hexagonal MoC(10-10) on a NaCl-type TbTe(100) substrate | r2SCAN+rVV10 | interface separation energy 2.50 J m⁻² | shortest interfacial contact distance 2.34 Å | contact potential difference 1.96 eV
face-centered cubic Pt(111) on an orthorhombic Zr$_{2}$Se(010) substrate | r2SCAN+rVV10 | interface separation energy 4.45 J m⁻² | shortest interfacial contact distance 2.51 Å | contact potential difference 2.13 eV
Fm-3m NbN(100) on Fm-3m Rb2O(110), fit 4 | r2SCAN+rVV10 with HSE06 band edges (remark: this method failed a lab check: a barrier's change between two metals on one substrate) | electron barrier height 0.381 eV | hole barrier height 2.37 eV
1L-WTeS/1L-WS$_{2}$ | HSE06 with r2SCAN's spin-orbit shift | computed band gap E$_{g}$ of the bottom layer 2.04 eV | computed band gap E$_{g}$ of the top layer 1.65 eV
L12 TmIn$_{3}$(100) on a hexagonal GdInO$_{3}$(10-10) substrate | r2SCAN+rVV10 | shortest interfacial contact distance 2.10 Å | interface dipole potential 0.860 eV
rhombohedral RbLaO$_{2}$(10-11) on a trigonal Pr$_{2}$O$_{2}$S(0001) substrate, fit 2 | r2SCAN+rVV10 | interface separation energy 0.805 J m⁻² | shortest interfacial contact distance 2.36 Å | interface dipole potential -2.23 eV
Pm-3m ScAl3(111) on Pnma Ca2SiO4(010), fit 2 | r2SCAN+rVV10 | shortest interfacial contact distance 1.82 Å | interface dipole potential 2.01 eV
cubic Cs$_{2}$SnCl$_{6}$(111)/hexagonal MoTe$_{2}$(0001) | r2SCAN+rVV10 with HSE06 band edges | valence band lineup (film measured from the substrate) -2.71 eV | conduction band lineup (film measured from the substrate) -0.00212 eV
orthorhombic Sr$_{2}$Nb$_{2}$O$_{7}$(010) with an α-Al(110) overlayer | r2SCAN+rVV10 with HSE06 band edges (remark: this method failed a lab check: a barrier's change between two metals on one substrate) | electron barrier height -0.125 eV | hole barrier height 4.18 eV
Fm-3m NiSi2(111) on P42/mnm TiO2(100), fit 4 | r2SCAN+rVV10 with HSE06 band edges (remark: this method failed a lab check: a barrier's change between two metals on one substrate) | electron barrier height 0.464 eV | hole barrier height 2.91 eV
hexagonal Cd(0001) on a rhombohedral RbLaSe$_{2}$(0001) substrate | r2SCAN+rVV10 (remark: this method failed a lab check: work of separation) | interface separation energy 0.217 J m⁻²
Sn$_{3}$Al–Al$_{2}$O$_{3}$ interface | r2SCAN with HSE06 band edges (remark: a learned potential made the glass; doubtful) | hole barrier height 4.27 eV
PbFCl-type NdSF(001) on a cubic GaAs(100) substrate | r2SCAN+rVV10 | interface separation energy 1.04 J m⁻² | shortest interfacial contact distance 2.61 Å | interface dipole potential -0.165 eV
tetragonal Ca$_{4}$As$_{2}$O(001) on a cubic Si(111) substrate | r2SCAN+rVV10 | shortest interfacial contact distance 2.52 Å
tetragonal LaOBr(001)/cubic BaSnO$_{3}$(100) | r2SCAN+rVV10 with HSE06 band edges | valence band lineup (film measured from the substrate) -1.86 eV | conduction band lineup (film measured from the substrate) 0.580 eV
Sr$_{2}$PdSn$_{6}$ (P-3m1, trigonal) | r²SCAN | work of adhesion to MgO(001) (r2SCAN) 0.24 J m⁻² | γ$_{int}$ with MgO(001) (r²SCAN) 1.28 J m⁻² | W$_{adh}$/(2γ_film) on MgO(001) calculated with r²SCAN 0.28
Pm-3m SrTiO3(100) on F-43m CdSe(100) | r2SCAN+rVV10 | interface separation energy 0.680 J m⁻² | shortest interfacial contact distance 2.19 Å | interface dipole potential -1.96 eV
rhombohedral Bi$_{2}$Se$_{3}$(0001) on a tetragonal TlInTe$_{2}$(110) substrate | r2SCAN+rVV10 | interface separation energy 0.246 J m⁻² | shortest interfacial contact distance 3.47 Å | interface dipole potential 0.209 eV
hexagonal Zr$_{5}$Ge$_{3}$(10-10) on a tetragonal SnO(001) substrate | r2SCAN+rVV10 | shortest interfacial contact distance 2.95 Å | interface dipole potential -0.264 eV
cubic SrPd$_{2}$(111) on a hexagonal perovskite Ba$_{5}$Nb$_{4}$O$_{15}$(0001) substrate | r2SCAN+rVV10 (remark: this method failed a lab check: work of separation) | interface separation energy 1.70 J m⁻²
1L-HfNBr/1L-SnSe$_{2}$ | r2SCAN+rVV10 with HSE06 band edges (remark: this method failed a lab check: barrier for holes) | valence band lineup (bottom layer measured from the top layer) 0.486 eV
InP/Hg$_{0.3125}$Cd$_{0.6875}$S$_{0.9375}$Se$_{0.0625}$ heterojunction, (110) orientation, at the in-plane lattice constant of InP | HSE06 with spin–orbit coupling (remark: this method failed a lab check: barrier for electrons) | conduction band lineup (second layer measured from the first layer) -0.532 eV
1L-MoSi$_{2}$N$_{4}$/1L-WSe$_{2}$ | r2SCAN+rVV10 with HSE06 band edges (remark: this method failed a lab check: barrier for holes) | valence band lineup (bottom layer measured from the top layer) 0.769 eV
cubic BeSe(110)/C-type Gd$_{2}$O$_{3}$(110), fit 2 | r2SCAN+rVV10 with HSE06 band edges (remark: 4f levels left out) | valence band lineup (film measured from the substrate) 1.34 eV | conduction band lineup (film measured from the substrate) -0.714 eV
Mo0.75W0.25S2 on PtSeS | HSE06 with r2SCAN's spin-orbit shift | computed band gap E$_{g}$ of the bottom layer 2.11 eV | computed band gap E$_{g}$ of the top layer 2.06 eV
rhombohedral SrSn$_{2}$As$_{2}$(0001) on a hexagonal Mg(0001) substrate, fit 2 | r2SCAN+rVV10 | interface separation energy 0.560 J m⁻² | shortest interfacial contact distance 2.92 Å | contact potential difference -0.0481 eV
C49 HfGe$_{2}$(001) on an orthorhombic BiNbO$_{4}$(010) substrate | r2SCAN+rVV10 (remark: this method failed a lab check: work of separation) | interface separation energy 0.834 J m⁻²
P63/mmc MgMoN2(10-12) on F-43m InP(100) | r2SCAN+rVV10 | shortest interfacial contact distance 1.65 Å
P-3m1 Sm2O2S(0001) on R-3m Ba3Nb2O8(0001) | r2SCAN+rVV10 | interface separation energy 0.649 J m⁻² | shortest interfacial contact distance 2.36 Å | interface dipole potential 2.33 eV
Pt(111) deposited on fluorite-structured SrF$_{2}$(110) | r2SCAN+rVV10 with HSE06 band edges | electron barrier height 5.07 eV
MoTeS on PtSeTe | r2SCAN+rVV10 (remark: unreliable, as it has next to no gap) | interlayer binding energy 16.7 meV/Å² | interlayer distance d 3.49 Å | interface dipole energy 0.259 eV
t-ZrO$_{2}$(101)/tetragonal CuAlS$_{2}$(101), fit 2 | r2SCAN+rVV10 with HSE06 band edges | valence band lineup (film measured from the substrate) -3.14 eV | conduction band lineup (film measured from the substrate) -0.587 eV